Computed values

orthorhombic Nb1 Si6 Ti2 [C222, #21] / RPBE (remark: doubtful: it includes the strain energy of another functional's geometry) / heat of formation -0.52 eV per atom
rhombohedral Ba1 O6 Sc2 Zr1 [R32, #155] / DFT (PBEsol) / heat of formation -3.28 eV per atom
tetragonal Mg1 Se2 Sr1 [P4/mmm, #123] / AM05 / heat of formation -1.47 eV per atom
hexagonal Au1 Be1 Sb1 [P6_3mc, #186] / DFT (PBEsol) / heat of formation 0.04 eV per atom
MgCd3S2Se2 [Cm] / DFT (PBE) (remark: doubtful: it includes the strain energy of another functional's geometry) / heat of formation -0.79 eV per atom
monoclinic Al2 Ni3 Ti3 [Pm, #6] / WC (remark: doubtful: it includes the strain energy of another functional's geometry) / heat of formation -0.43 eV per atom
beta-Ga2O3 / revPBE / heat of formation -1.65 eV per atom [measured: formation enthalpy = -1089.1 kJ/mol, or -2.2576 eV/atom (monoclinic, 298 K)]
orthorhombic Ga1 In2 P3 [Imm2, #44] / PET-MAD-S 1.6 (machine-learned potential) / heat of formation -0.41 eV per atom
orthorhombic Al4 Nb1 Ti1 [Amm2, #38] / DFT (LDA) / heat of formation -0.41 eV per atom
orthorhombic Br3 I3 K2 Sn1 [Fmm2, #42] / DFT (r2SCAN) (remark: doubtful: it includes the strain energy of another functional's geometry) / heat of formation -1.29 eV per atom
Li16Nb2N8O [R-3] / PW91 (remark: doubtful: it includes the strain energy of another functional's geometry) / heat of formation -0.93 eV per atom
hexagonal Co2 Li9 Sr1 [P6/mmm, #191] / DFT (LDA) (remark: doubtful: it includes the strain energy of another functional's geometry) / heat of formation 0.30 eV per atom
rhombohedral Br3 Cl3 Na2 Te1 [R3m, #160] / DFT (PBE) / heat of formation -1.10 eV per atom
monoclinic ordered W0.5Mo0.5SeTe [Pm, #6] / DFT (LDA) (remark: doubtful: it includes the strain energy of another functional's geometry) / heat of formation -0.28 eV per atom
ScYO3 [R32] / DFT (PBE) (remark: doubtful: it includes the strain energy of another functional's geometry) / heat of formation -3.51 eV per atom
monoclinic Fe1 Mn6 O8 [C2/m, #12] / PBE+U / heat of formation -1.68 eV per atom
tetragonal ordered Hf0.25Zr0.75O2 [P-4m2, #115] / DFT (r2SCAN) / heat of formation -3.80 eV per atom
orthorhombic O6 Si2 Sn1 [C222, #21] / DFT (PBE) / heat of formation -2.10 eV per atom
TiTa [Cmmm] / DFT (PBE) / heat of formation 0.06 eV per atom
trigonal As2 Mg4 S1 [P3m1, #156] / SevenNet-0 (machine-learned potential) / heat of formation -0.63 eV per atom
orthorhombic Cl4 Cu1 Ga1 [Cmmm, #65] / DFT (LDA) (remark: doubtful: it includes the strain energy of another functional's geometry) / heat of formation -0.99 eV per atom
monoclinic Se4 Sn1 W1 [P2/m, #10] / DFT (r2SCAN) (remark: doubtful: it includes the strain energy of another functional's geometry) / heat of formation -0.32 eV per atom
monoclinic Ni1 Pd1 Te4 [P2/m, #10] / DFT (LDA) (remark: doubtful: it includes the strain energy of another functional's geometry) / heat of formation -0.27 eV per atom
tetragonal O6 Pb1 Sn1 Ti2 [P4/mmm, #123] / DFT (PBEsol) / heat of formation -2.36 eV per atom
tetragonal P1 Pb1 S1 Y1 [P4/mmm, #123] / rVV10 (remark: doubtful: it includes the strain energy of another functional's geometry) / heat of formation -1.13 eV per atom
cubic Au1 H3 Hg1 [Pm-3m, #221] / DFT (PBEsol) / heat of formation 0.80 eV per atom
hexagonal Cr3 Se1 Te2 [P-6m2, #187] / DFT (PBEsol) / heat of formation 0.07 eV per atom
monoclinic ordered Hf0.25Ti0.75Si [Pm, #6] / PET-MAD-S 1.6 (machine-learned potential) / heat of formation -0.81 eV per atom
Hf2Zr2TiS10 [R-3m] / SevenNet-l3i5 (machine-learned potential) / heat of formation -1.26 eV per atom
trigonal Co3 Cu1 Ni2 [P-3m1, #164] / rSCAN (remark: doubtful: it includes the strain energy of another functional's geometry) / heat of formation 0.01 eV per atom
ScAlN2 [P-3m1] / TPSS (remark: doubtful: it includes the strain energy of another functional's geometry) / heat of formation -1.60 eV per atom
trigonal Hf1 N3 Zr2 [P-3m1, #164] / TPSS / heat of formation -1.86 eV per atom